interstitial Fe near the interface of SiO2 on Si(001) (model 2), 1.5 Å into the Si from interface 1, bonded to 4 O at charge +2, bonded to 6 Si at charge -2 | HSE (remark: one site in one model; includes a wider rearrangement of the stack; the defect moves or rebonds away from this site; a charge may be bound only by the small cell; its depth differs with its charge; includes rebonding) | unrelaxed charge transition level (+2 → +1, initial-state geometry) with respect to the valence band top of Si 0.73 eV | E_rel (q: +2 → +1, after the vertical transition) 0.59 eV | unrelaxed charge transition level (+1 → +2, initial-state geometry) with respect to the valence band top of Si -0.28 eV | E_rel (q: +1 → +2, after the vertical transition) 0.43 eV | 1D configuration coordinate offset ΔQ, charge states +2/+1 5.1 amu^½ Å